Simulation summary

Task: estimate the rev-vdW-DF2 result for C at the CSL interface of Mo(110) with two graphene layers (1 solute atom/1.12 nm², supercell matching 16:22 surface cells, rotation θ = 6.2°, ε(graphene) = -0.1%, -2.6%) (remark: the same calculation in r2SCAN missed its lab check; an idealized interface, with no sites tried inside the graphene).
Answer: Rice-Wang change in the work of separation per solute atom (negative if embrittling) (solute on the graphene fracture surface) 6.37 eV

Q: What does HISS give for interstitial O near the interface of SiO2 on 4H-SiC(11-20) (0.0 Å into the amorphous SiO2 from interface 1, bonded to 3 Si at charge +2, bonded to 2 Si at charge -2, Fermi level at the VBM of 4H-SiC, against O2 molecules) (remark: one site in one model; the defect moves or rebonds away from this site; not checked against measurements)?
A: The formation energy (charge -1) is 2.77 eV and the formation energy (charge -2) is 5.17 eV.

Q: What does r²SCAN give for an O atom (bonded to 3 In and 1 Zn; 3.65 Å from the defect) at an O vacancy (charge +2; the missing O was bonded to 2 In and 1 Zn; nearest metals Zn at 2.3 Å, In at 2.3 Å, In at 2.5 Å, Zn at 3.0 Å and Zn at 3.1 Å) in amorphous InZnO_x (In/Zn = 5/1) (remark: not checked against measurements; a learned potential made the glass; without the cell's charged background, about 0.2 eV higher per unit of positive charge; with the core hole its sign may differ)?
A: The initial-state O 1s binding-energy shift (relative to its element's mean in the defect-free film) is -0.31 eV and the initial-state O 1s binding-energy shift (relative to the same atom without the defect) is 0.03 eV.

Task: estimate the r2SCAN+rVV10 result for a Si atom (in C8H21N2Si; bonded to H and 2 N, and to O of the surface) of reacted SiH2(NHtBu)2 (split into C8H21N2Si (on O) and H (on Mo)) on Mo(110), with half a layer of O in threefold hollows (2×1) (coverage 0.55 per nm²) (remark: other products may be lower).
Answer: bond length Si-H 1.47 Å, shortest bond length Si-N 1.68 Å, longest bond length Si-N 1.75 Å, bond length Si-O (to the surface) 1.68 Å and height above the adsorbate-free surface's top heavy atom 1.8 Å

Task: estimate the r²SCAN result for Ag on Cd's site next to Na on Cd's site in zinc-blende CdTe (F-43m) (charge 0, Cs symmetry, local vibrational mode: the 4th highest of 4 found about its light atoms, mostly of atoms other than the defect's Na) (remark: may lie within the host's longitudinal optical band).
Answer: share of the mode's kinetic energy (on a Cd 3.35 Å from the defect's Na, the higher in share of 2 such) 0.02 and share of the mode's kinetic energy (on a Cd 3.35 Å from the defect's Na, the lower in share of 2 such) 0.02

Task: estimate the HSE06-D3(BJ) on r2SCAN+rVV10 geometries result for a bilayer of GaSe-type Ga2SeTe (Se-Ga-Ga-Te from the bottom) in AbbA BaaB stacking (sites lettered from the bottom, anions in capitals) (remark: not checked against measurements).
Answer: electrostatic potential step (vacuum above minus below) 660.4 mV

Task: estimate the RPBE//rev-vdW-DF2 result for RuF₄ adsorbed on the Al/Ru termination of RuAl(110) (remark: the same calculation in rev-vdW-DF2 missed its lab check; some starts fell apart, so it may be short-lived).
Answer: adsorption energy (negative if bound) -3.62 eV and formation energy (against Ru(s), HF(g) and H2(g)) -0.05 eV

Q: What does ωB97M-V/C-PCM//B3LYP-D4 give for the aqueous cleavage of the Sn-O bond of Sn(CH3)2(OH)-OSn(OH)2CH3 (a cluster model of a tin-oxo resist) by H2O2 (keeping its O-O bond) (with 3 extra explicit water molecules and 1 M etchant, route where the new group first attaches to the metal) (remark: this method missed its lab check; rough, as its top isn't a saddle; the metal has fewer neighbors than in many solids, so may react far more easily than its film; the metal may hold too few waters; ωB97M-V's barriers on metals are below measured ones; forms with a further bridge, which can be much lower, were left out)?
A: The Gibbs energy barrier at 25 °C (largest rise from the reactants or any minimum reached first) is 28.5 kJ/mol and the log10 of the Eyring rate per bond in s⁻¹ (25 °C, 1 mol/L of etchant) is 7.8.